Computed values

compound	system	method	remark	result
Zr-site Mg in amorphous ZrB2	averaged over sites	PBEsol on r2SCAN geometries	not checked against measurements; a learned potential made the glass; sites were chosen for an easy hop of the host's atom	vacancy binding energy, Eb, with a neighbouring Zr vacancy (positive if attractive) 0.18 eV; activation barrier for a jump into an adjacent vacant Zr site 0.47 eV; difference in vacancy-mediated diffusion activation energy from Zr self-diffusion, taken as barrier difference less vacancy binding energy -1.11 eV
Zr-site Hf in amorphous Cu50Zr50	averaged over sites	r2SCAN meta-GGA	not checked against measurements; a learned potential made the glass; only 1 site gave a value; sites were chosen for an easy hop of the host's atom	vacancy binding energy, Eb, with a neighbouring Zr vacancy (positive if attractive) -0.09 eV; activation barrier for a jump into an adjacent vacant Zr site 0.42 eV
Zr-site Mg in amorphous Zr41Si11N48	averaged over sites	PBEsol on r2SCAN geometries	not checked against measurements; a learned potential made the glass; some hops differ from the host atom's; sites were chosen for an easy hop of the host's atom	vacancy binding energy, Eb, with a neighbouring Zr vacancy (positive if attractive) -0.43 eV; difference in vacancy-mediated diffusion activation energy from Zr self-diffusion, taken as barrier difference less vacancy binding energy -1.13 eV